First-principles data

## β-Mo$_{2}$N, +2.4% axial strain along [110] at fixed cross-section
r2SCAN meta-GGA results
mean NN distance: 2.094 Å
minimum distance from N to its nearest neighbors: 2.094 Å
maximum distance from N to its first-shell neighbors: 2.159 Å

## V$_{3}$B$_{4}$ (space group No. 71), strained +3% in shear between [001] and [010]
r2SCAN meta-GGA results
mean NN distance: 1.944 Å
minimum distance from V to its nearest neighbors: 2.186 Å
maximum distance from V to its first-shell neighbors: 2.381 Å

## L12 Fe3Pt (space group Pm-3m), +4.5% uniaxial strain along [110], other dimensions held
r2SCAN meta-GGA results
mean NN distance: 2.646 Å
minimum distance from Pt to its nearest neighbors: 2.646 Å
maximum distance from Pt to its first-shell neighbors: 2.765 Å

## Ge2Si11C (space group Imm2), on the lattice of Sn2Si11C
r2SCAN meta-GGA results
mean NN distance: 2.340 Å
average distance from the Ge site to its 4 nearest neighbors: 2.415 Å

## La3TiAl2O9 (space group P-3m1), +3% biaxial strain in the (11-20) plane, other dimensions held
r2SCAN meta-GGA results
mean NN distance: 2.081 Å
minimum distance from Al to its nearest neighbors: 1.903 Å
maximum distance from Al to its first-shell neighbors: 1.961 Å

## ScHfAs (space group No. 129), at the lattice parameters of ScHfSb
r2SCAN meta-GGA results
mean NN distance: 2.963 Å
average distance from the As site to its 9 nearest neighbors: 2.997 Å

## ordered Sn$_{0.25}$Ge$_{0.75}$Se$_{0.5}$Te$_{0.5}$ (space group No. 160), -2.25% axial strain along [1$\bar{1}$00] at fixed cross-section
r2SCAN+rVV10 results
mean NN distance: 2.749 Å
minimum distance from Ge to its nearest neighbors: 2.653 Å
maximum distance from Ge to its first-shell neighbors: 3.180 Å

## LaY3Ag2 (space group P4/mmm), +3.6% uniaxial strain along [110], other dimensions held
r2SCAN meta-GGA results
mean NN distance: 3.208 Å
minimum distance from Y to its nearest neighbors: 3.101 Å
maximum distance from Y to its first-shell neighbors: 3.229 Å